{"formula": "Sn2Ge3Se4Te", "sg": "Cm", "case": "(010) surface, 8.2 Å film", "xc": "PBEsol", "ionization potential [eV]": 4.71}
{"formula": "MgNbCo2 (110)", "sg": "P4/mmm", "case": "6.4 Å thin film", "xc": "PBEsol", "average nearest-neighbor distance [Å]": 2.507, "film thickness measured between the outermost atomic centers [Å]": 4.627, "shortest nearest-neighbor distance [Å]": 2.373}
{"formula": "ScPtGa", "sg": "Pnma", "xc": "HSE06", "computed bandgap energy [eV]": 0.00}
{"formula": "PdTeI (001)", "sg": "P4_2/mmc", "case": "11.2 Å thin film", "xc": "WC", "D(E) averaged from about 0.2 eV below to about 0.2 eV above EF [states/eV per atom]": 0.276}
{"formula": "TaNb2MoS8", "sg": "Pmm2", "case": "neutral Nb vacancy (site 1 of 2), 24-atom cell, from the pure elements", "xc": "HSE06+D3(BJ)", "remark": "doubtful: it includes the strain energy of another functional's geometry", "formation enthalpy [eV]": 6.80}
{"formula": "Cu2ZnAsS4", "sg": "I-42m", "case": "Te substituting for S, 1 out of 16", "xc": "LDA", "D(E) averaged from about 0.4 eV below to about 0.4 eV above EF [states/eV per atom]": 0.380}
{"formula": "BeAg2SiS4", "sg": "I-4", "case": "Sb substituting for Si, 1 out of 5", "xc": "r²SCAN", "lattice parameter a [Å]": 5.644, "lattice parameter c [Å]": 9.858, "avg. dopant–NN distance (4 neighbors) [Å]": 2.505, "relative change in volume per atom [%]": 2.724}
{"formula": "MnFePt2Ni8", "sg": "C2/m", "xc": "HSE06", "D(E) averaged from about 0.4 eV below to about 0.4 eV above EF [states/eV per atom]": 0.237, "near-EF spin polarization [%]": -15.19, "largest single-site spin moment (m_max) [μ_B]": 4.144, "formation energy referenced to the Cmmm phases of MnPtNi4 and FePtNi4 [meV per atom]": -11.07}
{"formula": "theta-Al2Cu", "xc": "v2-sregTM", "D(E) averaged from about 0.4 eV below to about 0.4 eV above EF [states/eV per atom]": 0.339}
{"formula": "SrNi4In2", "sg": "I4/mcm", "xc": "MACE-MPA-0 (machine-learned potential)", "bulk modulus K [GPa]": 71}
{"formula": "LaAsS (010)", "sg": "Pnma", "case": "7.9 Å thin film", "xc": "r²SCAN", "CBM depth below vacuum [eV]": 4.27}
{"formula": "FGT", "sg": "P6_3/mmc", "xc": "r²SCAN+D3(BJ)", "V/N [Å³/atom]": 19.4}
{"formula": "Ti2Ru", "sg": "I4/mmm", "xc": "HSE06", "D(E) averaged from about 0.2 eV below to about 0.2 eV above EF [states/eV per atom]": 0.757, "mean magnitude of the group velocity on the Fermi surface [10⁵ m/s]": 3.820}
{"formula": "HfMoNb", "sg": "P4/nmm", "xc": "r²SCAN", "V/N [Å³/atom]": 18.4}
{"formula": "TaW3S5Te3", "sg": "Pm", "xc": "BEEF-vdW", "D(E) averaged from about 0.4 eV below to about 0.4 eV above EF [states/eV per atom]": 0.388}
{"formula": "GdCuCd", "sg": "P-62m", "xc": "HSE06", "D(E) averaged from about 0.2 eV below to about 0.2 eV above EF [states/eV per atom]": 0.565, "near-EF spin polarization [%]": 19.08, "largest single-site spin moment (m_max) [μ_B]": 7.236}